Calculated properties

Crystal & System & Theory & Remark & Result \\
\hline
CH$_{2}$CCC adsorbate on a Sc/Si-terminated ScSi(010) slab (bulk axes c < a < b) & - & optB88-vdW//rev-vdW-DF2 & the same calculation in rev-vdW-DF2 missed its lab check & formation energy ΔE$_{f}$ with respect to gaseous CH$_{4}$ and H$_{2}$ 5.34 eV \\
the reaction Al(CH3)2Cl* + TiBr4* → Al(CH3)2BrCl* + TiBr3* on Al-terminated Al3Ti(110) & - & harmonic transition-state theory on rev-vdW-DF2 & this method missed its lab check on barriers; an adsorbate has partly split; the program warned about an electronic state; only an estimate, as no saddle converged & log10 of the forward rate coefficient in s⁻¹ per surface site at 200 °C, for unit coverages of the reactants 6.6; log10 of the forward rate coefficient in s⁻¹ per surface site at 300 °C, for unit coverages of the reactants 7.8; log10 of the forward rate coefficient in s⁻¹ per surface site at 400 °C, for unit coverages of the reactants 8.6 \\
reaction CH* → C* + H* on Ni-terminated δ-Ni2Si(100) (axes b < a < c) & - & rev-vdW-DF2 & not checked against measurements & ΔE$_{r}$ (each adsorbed species calculated separately) 0.66 eV \\
α-alumina & interstitial hydrogen diffusion, path: the lowest for long-range travel, charge +1 & HSE & not checked against measurements & barrier height for migration 0.87 eV; activation volume for migration (positive when the barrier increases with pressure) 0.5 Å³; strain derivative of the migration barrier for biaxial strain in the (001) plane (tensile positive) 9 meV/%; minimum strain derivative of the migration barrier over orientations, uniaxial stress along [100] (tensile strain positive) -18 meV/%; (∂E$_{m}$/∂ε)_max over orientations, uniaxial stress along [100], tension positive 46 meV/% \\